Crystal & Space group & Case & Functional & Calculated band gap [eV] \\
\hline
MgAl2O4 spinel & Fd-3m & +1% uniaxial strain along [110] & HSE06 & 7.09 \\